Calculated properties

We ran GGA-PBEsol on the point defect Mn_Fe in LiLa2FeO6 (No. 148) (1 in every 4 substituted) and found that its net magnetic moment of the simulation cell (spin only) is 11 Bohr magnetons and its largest local spin magnetic moment μ_spin is 2.189 Bohr magnetons.